TiHfN [Pmn2$_{1}$, no. 31]; r²SCAN (remark: doubtful: it includes the strain energy of another functional's geometry); formation energy from the elements: -1.40 eV per atom
TiCrN2 [P4/nmm], 2 + 2 superlattice; GGA-PBEsol (remark: not the ground state); formation energy from the elements: -1.22 eV per atom
NiMnInAl [P4mm, no. 99], 1/1 SL; GGA-PBE; formation energy from the elements: -0.19 eV per atom
W$_{2}$ZrHfC$_{2}$ [P3m1, no. 156], 1/1 SL; GGA-PBEsol; formation energy from the elements: -0.43 eV per atom
WSeTe, nanosheet; optB88-vdW; formation energy from the elements: -0.18 eV per atom
KNaLi2Cl2I2 [R3m], 2 + 2 superlattice; PBE+D3; formation energy from the elements: -1.80 eV per atom
Nb$_{3}$TaC$_{2}$N$_{2}$ [Pmm2, no. 25], 1/1 SL; LAK (remark: doubtful: it includes the strain energy of another functional's geometry); formation energy from the elements: -0.89 eV per atom
PbI2, sheet; r2SCAN+D3(BJ); formation energy from the elements: -0.93 eV per atom
NiPdSeTe [P3m1, no. 156]; rSCAN (remark: doubtful: it includes the strain energy of another functional's geometry); formation energy from the elements: -0.24 eV per atom
Fe$_{2}$SiP [Pmc2$_{1}$, no. 26]; r²SCAN (remark: doubtful: it includes the strain energy of another functional's geometry); formation energy from the elements: -0.22 eV per atom
Al$_{2}$PSb [R3m, no. 160]; DFT-LDA; formation energy from the elements: -0.34 eV per atom
InGaSb2 [P3m1], 1 + 1 superlattice; AM05 (remark: doubtful: it includes the strain energy of another functional's geometry); formation energy from the elements: -0.10 eV per atom
Pt$_{2}$LaGeSi [P4/nmm, no. 129]; DFT-LDA (remark: doubtful: it includes the strain energy of another functional's geometry); formation energy from the elements: -1.06 eV per atom
Ni$_{2}$GeAl [P4/mmm, no. 123]; MACE-MPA-0 (machine-learned potential) (remark: doubtful: it relaxed to a cell whose proportions differ from the given one's by over 8%); formation energy from the elements: -0.37 eV per atom
Be$_{4}$IBr$_{6}$Cl [Pm, no. 6], 1/1 SL; PET-OMat-S+D3(BJ) (machine-learned potential); formation energy from the elements: -1.23 eV per atom
Bi$_{2}$CuNiMn$_{2}$ [P$\bar{4}$m2, no. 115]; GGA-PBEsol; formation energy from the elements: 0.20 eV per atom